First-principles data

| crystal | symmetry | functional | ΔH$_{f}$ [eV atom⁻¹] |
|---|---|---|---|
| Pd$_{2}$Sn$_{2}$TiZr | P$\bar{4}$m2, tetragonal | GGA-PBEsol | -0.73 |